Simulation summary

1. BaHf(BO3)2 (R-3): r2SCAN, Reuss's bound at 300 K r2SCAN Reuss-averaged bulk modulus at room temperature 83 GPa
2. Na24BeTe7F12 (Amm2): r2SCAN, Reuss's bound at 300 K r2SCAN Reuss-averaged bulk modulus at room temperature 30.4 GPa
3. Dy2Pd3Ga5 (Ibam): r2SCAN, Reuss's bound at 300 K r2SCAN Reuss-averaged bulk modulus at room temperature 108.5 GPa
4. HoPd2Si2 (I4/mmm): r2SCAN, Reuss's bound at 300 K r2SCAN Reuss-averaged bulk modulus at room temperature 135.3 GPa
5. perovskite potassium trifluoromagnesate (Pm-3m): r2SCAN, Reuss's bound at 300 K r2SCAN Reuss-averaged bulk modulus at room temperature 71.7 GPa [measured: bulk modulus 75.1 GPa (adiabatic)]
6. beta-beryllium monoxide: r2SCAN, Reuss's bound at 300 K r2SCAN Reuss-averaged bulk modulus at room temperature 202 GPa [measured: BeO (hexagonal, P63mc): bulk modulus 224.4 GPa (from single-crystal elastic constants)]
7. TmIr3B2 (P6/mmm): r2SCAN, Reuss's bound at 300 K r2SCAN Reuss-averaged bulk modulus at room temperature 257.6 GPa
8. 2H-LiNbS2 (P6_3/mmc): r2SCAN, Reuss's bound at 300 K r2SCAN Reuss-averaged bulk modulus at room temperature 79 GPa
9. CoNiBeSi (F-43m): r2SCAN, Reuss's bound at 300 K r2SCAN Reuss-averaged bulk modulus at room temperature 207 GPa
10. cerium disulfide (Fm-3m): r2SCAN, Reuss's bound at 300 K r2SCAN Reuss-averaged bulk modulus at room temperature 79 GPa
11. Zn5Al (Cmmm): r2SCAN, Reuss's bound at 300 K r2SCAN Reuss-averaged bulk modulus at room temperature 78 GPa
12. YAl2C2 (P-3m1): r2SCAN, Reuss's bound at 300 K r2SCAN Reuss-averaged bulk modulus at room temperature 151 GPa
13. lithium silicofluoride (P321): r2SCAN, Reuss's bound at 300 K r2SCAN Reuss-averaged bulk modulus at room temperature 42.6 GPa
14. TmZn3 (Pnma): r2SCAN, Reuss's bound at 300 K r2SCAN Reuss-averaged bulk modulus at room temperature 81 GPa
15. AcTeBr (P4/nmm): r2SCAN, Reuss's bound at 300 K r2SCAN Reuss-averaged bulk modulus at room temperature 48.4 GPa
16. KW2O6 (Fm-3m): r2SCAN, Reuss's bound at 300 K r2SCAN Reuss-averaged bulk modulus at room temperature 234 GPa
17. Ti2AlB2 (P-6m2): r2SCAN, Reuss's bound at 300 K r2SCAN Reuss-averaged bulk modulus at room temperature 158 GPa
18. NbBeB (I4_1md): r2SCAN, Reuss's bound at 300 K r2SCAN Reuss-averaged bulk modulus at room temperature 226.8 GPa
19. LiCuIn2S4 (I-4): r2SCAN, Reuss's bound at 300 K r2SCAN Reuss-averaged bulk modulus at room temperature 53 GPa
20. Tm2NiPd3In2 (Pn-3m): r2SCAN, Reuss's bound at 300 K r2SCAN Reuss-averaged bulk modulus at room temperature 113.6 GPa
21. TbPO4 (P21/c): r2SCAN, Reuss's bound at 300 K r2SCAN Reuss-averaged bulk modulus at room temperature 131.4 GPa
22. Zr3Nb2Ge3B (P6_3/mcm): r2SCAN, Reuss's bound at 300 K r2SCAN Reuss-averaged bulk modulus at room temperature 159.9 GPa
23. TmRh3B2 (P6/mmm): r2SCAN, Reuss's bound at 300 K r2SCAN Reuss-averaged bulk modulus at room temperature 219.8 GPa
24. Sr-hardystonite (distrontium zinc disilicate): r2SCAN, Reuss's bound at 300 K r2SCAN Reuss-averaged bulk modulus at room temperature 93.5 GPa
25. ThPtSi (I4_1md): r2SCAN, Reuss's bound at 300 K r2SCAN Reuss-averaged bulk modulus at room temperature 143.2 GPa
26. antiperovskite Ni3InN: r2SCAN, Reuss's bound at 300 K r2SCAN Reuss-averaged bulk modulus at room temperature 191 GPa
27. ThGeO4 (I41/amd): r2SCAN, Reuss's bound at 300 K r2SCAN Reuss-averaged bulk modulus at room temperature 162 GPa [measured: bulk modulus 186 GPa (zircon)]
28. TaOsSb (F-43m): r2SCAN, Reuss's bound at 300 K r2SCAN Reuss-averaged bulk modulus at room temperature 201 GPa
29. Mg3Ni2AuH3 (Pmmm): r2SCAN, Reuss's bound at 300 K r2SCAN Reuss-averaged bulk modulus at room temperature 84 GPa
30. KBa2LuSi2O8 (C2/c): r2SCAN, Reuss's bound at 300 K r2SCAN Reuss-averaged bulk modulus at room temperature 83.1 GPa
31. Sr2BeSi2O7 (P-42_1m): r2SCAN, Reuss's bound at 300 K r2SCAN Reuss-averaged bulk modulus at room temperature 107.7 GPa
32. tin triphosphide (R-3m): r2SCAN, Reuss's bound at 300 K r2SCAN Reuss-averaged bulk modulus at room temperature 41.4 GPa